Calculated properties

| Crystal | Method | Reaction entropy at 298 K and 1 bar [J/(mol K)] | Zero-point contribution to the reaction enthalpy [kJ/mol] |
|---|---|---|---|
| gas-phase insertion reaction of SiHCl with Ga(CH$_{3}$)$_{3}$ giving Ga(SiHClCH$_{3}$)(CH$_{3}$)$_{2}$ | ωB97X-D3(BJ) | -153.9 | 12.9 |
| the gas-phase ligand exchange RhF6 + SiCl4 → RhClF5 + SiCl3F | ωB97X-D3(BJ) | 39.7 | -2.6 |